crystal, symmetry, case, experiment, functional, remark, result
SbCrO3, R3c, -, -, vdW-DF-cx, -, highest spin moment of any atom 2.614 μB
lead iron niobium oxide Pb₂FeNbO₆, Fm-3m, -, "PbFe0.5Nb0.5O3 (alloy, rhombohedral perovskite, R3): ordered moment 2.55 μB (polycrystal, for Fe, 4.2 K, neutron diffraction)", r2SCAN meta-GGA, not the ground state; doubtful: two programs disagree under PBEsol, highest spin moment of any atom 4.077 μB
barium iridium nickel oxide Ba₂IrNiO₆, Fm-3m, -, -, HSE06 hybrid DFT, -, highest spin moment of any atom 1.795 μB
FeCaOTe, P2₁/m, using the CaFeOSe cell parameters, -, TASK, -, highest spin moment of any atom 3.523 μB
NiRbAsF₆, P3, -, -, HSE06 hybrid DFT, -, highest spin moment of any atom 1.773 μB
stannite InMn₂CuSe₄, -, -1.5% biaxial strain parallel to (001), -, DFT-LDA, -, highest spin moment of any atom 4.534 μB
VPd₂Ni intermetallic, P4/mmm, using the VPd₂Au cell parameters, -, r2SCAN meta-GGA, -, highest spin moment of any atom 1.877 μB
BaSr2NiO4, C2/c, at 2.5 GPa, -, HSE06 hybrid DFT, -, highest spin moment of any atom 1.500 μB
molybdenum vanadium telluride MoVTe₄, P-6m2, -, -, r2SCAN0, -, highest spin moment of any atom 1.758 μB
GdScO3, Pnma, +2% uniaxial strain along [100], -, r2SCAN meta-GGA, -, highest spin moment of any atom 6.917 μB; strain energy 3.759 meV per atom; axial stress under uniaxial loading (tensile positive) 4.827 GPa
cesium neodymium sulfide CsNdS₂, R-3m, -, -, HSE06 hybrid DFT, -, highest spin moment of any atom 2.988 μB
lanthanum iridium oxide La₆IrO₁₂, R-3, +1.6% uniaxial deformation along [0001], -, r2SCANh, -, highest spin moment of any atom 1.461 μB; strain energy 1.935 meV per atom; axial stress under uniaxial loading (tensile positive) 2.386 GPa